First-principles data

Crystal & System & Theory & Remark & Result \\
\hline
OH-terminated amorphous SiO2 (4.1 OH nm⁻²) & reaction O-H* + AlMe3 → O-AlMe2* + CH4 (AlMe3 = trimethylaluminium) at a full inhibitor layer of bis(dimethylamino)dimethylsilane (bound by SiMe2(NMe2)2 + H* → SiC4H12N* + C2H7N; 2.1 per nm²), less one molecule per cell,, 1.45 nm² cell, gas at 10 Pa & transition-state theory on ωB97M-V//r2SCAN+rVV10 & not checked against measurements; one patch of a glass that a learned potential made; the reference layer relaxed to a lower form; the slab has a lower form; with estimated vibrations & log10(r_net / s⁻¹) per site at 150 °C, competing reactions neglected 2.6; log10(r_net / s⁻¹) per site at 250 °C, competing reactions neglected 2.4; log10(r_net / s⁻¹) per site at 350 °C, competing reactions neglected 1.9 \\
amorphous HfO2 with 6.7 OH per nm² & reaction O-H* + SiH4 → O-SiH3* + H2, 1.19 nm² cell, gas at 10 Pa & transition-state theory on HSE06-D3(BJ)//r2SCAN+rVV10 & r2SCAN+rVV10 missed its lab check on sticking probabilities; one patch of a glass that a learned potential made & log10(r_net / s⁻¹) per site at 150 °C, competing reactions neglected -3.6; log10(r_net / s⁻¹) per site at 250 °C, competing reactions neglected -2.7; log10(r_net / s⁻¹) per site at 350 °C, competing reactions neglected -2.0; log10(r_net / s⁻¹) per site at 450 °C, competing reactions neglected -1.5 \\